First-principles data

Crystal, Space group, System, Theory, Result
MoSi6Zr2, C222, "(001) facet, t_film = 6.7 Å", GGA-PBEsol, vacuum work function 3.45 eV
PdPt2Ti2, P4/mbm, -, MACE-MPA-0 (machine-learned potential), bulk modulus 165 GPa
GaMgPt2, P6_3/mmc, "neutral V_Pt, relative to the pure elements, supercell of 32 atoms", PET-OMat-S (machine-learned potential), defect formation enthalpy ΔHf 1.25 eV
IrO4Ta, C2/m, "(100) facet, t_film = 17.8 Å", HSE, mean nearest-neighbour distance 1.924 Å; height difference between the highest and lowest nuclei in the film 16.63 Å; minimum atomic pair distance r_min 1.777 Å